Calculated properties

Within r²SCAN, tetragonal Zn₉Pt₂Ca in I4₁/amd is found to have a total DOS at the Fermi energy calculated with SOC of 0.49 per eV per atom and a cohesive energy with SOC of 2.54 eV per atom.